Simulation summary

Task: estimate the r2SCAN on HSE06 geometries result for the lithium–zinc complex (Li_Al–Zn_Al) in w-aluminum nitride (charge -1, spin 1, about Cs symmetry, nucleus: N with 3 Al at 1.85 to 1.86 Å and 1 Zn at 2.04 Å, 5.19 Å from the atom with the most spin) (remark: in a test radical the isotropic part was over 25% off the all-electron value).
Answer: isotropic part of the nitrogen-14 hyperfine tensor 5.06 MHz and dipolar hyperfine coupling T of ¹⁴N (A∥ = A_iso + 2T) 2.71 MHz

Q: What does r2SCAN on HSE06 geometries give for the lithium–tin complex (Li_Ga–Sn_Ga) in alpha-gallium nitride (charge 0, spin 1/2, about C1 symmetry, nucleus: N with 4 Ga at 1.95 Å, 2.99 Å from the atom with the most spin) (remark: in a test radical the isotropic part was over 25% off the all-electron value)?
A: The isotropic part of the nitrogen-14 hyperfine tensor is 4.91 MHz and the dipolar hyperfine coupling T of ¹⁴N (A∥ = A_iso + 2T) is 3.02 MHz.

Q: What does r2SCAN on HSE06 geometries give for the magnesium–silicon complex (Mg_B–Si_B) in zincblende boron nitride (charge +1, spin 1/2, about Cs symmetry, nucleus: N with 4 B at 1.56 to 1.57 Å, 2.32 Å from the atom with the most spin) (remark: in a test radical the isotropic part was over 25% off the all-electron value)?
A: The isotropic part of the nitrogen-14 hyperfine tensor is 5.89 MHz and the dipolar hyperfine coupling T of ¹⁴N (A∥ = A_iso + 2T) is 3.98 MHz.

Q: What does DD-PBE0 on HSE06 geometries give for vanadium (V, which isn't a vacancy) on Si's site in beta-Si3N4 [P63/m] (charge 0, spin 1/2, about Cs symmetry, nucleus: N with 3 Si at 1.73 to 1.74 Å, 4.22 Å from the atom with the most spin, mean of 2 alike)?
A: The isotropic part of the nitrogen-14 hyperfine tensor is 0.73 MHz, the dipolar hyperfine coupling T of ¹⁴N (A∥ = A_iso + 2T) is 0.12 MHz, the ¹⁴N quadrupole coupling constant e²qQ/h is -2.34 MHz and the site spin magnetisation (Voronoi-cell integration) is 0.001 electrons.

Q: What does r2SCAN on HSE06 geometries give for the nitrogen–sulfur complex (N_O–S_O) in zincite (zinc oxide) (charge +2, spin 1/2, about C1 symmetry, nucleus: N with 1 S at 1.67 Å and 3 Zn at 2.05 to 2.09 Å, part of the defect and with the most spin) (remark: in a test radical the isotropic part was over 25% off the all-electron value)?
A: The isotropic part of the nitrogen-14 hyperfine tensor is 27.9 MHz and the dipolar hyperfine coupling T of ¹⁴N (A∥ = A_iso + 2T) is 20.7 MHz.